DFT (PBEsol) predicts that BN in P63mc (wurtzite structure, in tension along [0001], other stresses relaxed) has a true tensile stress (at 11.2% tensile strain) of 59.2 GPa and a true tensile stress (at 12.5% tensile strain) of 49.9 GPa.
DFT (r2SCAN) predicts that Pd2Al3 in P-3m1 (D513 structure, in tension along [10-10], other stresses relaxed) has a true tensile stress (at 1% tensile strain) of 1.82 GPa, a true tensile stress (at 2.5% tensile strain) of 4.28 GPa, a true tensile stress (at 5% tensile strain) of 7.67 GPa, a true tensile stress (at 7.5% tensile strain) of 10.5 GPa, a true tensile stress (at 10% tensile strain) of 12.5 GPa and a true tensile stress (at 12.5% tensile strain) of 14.0 GPa.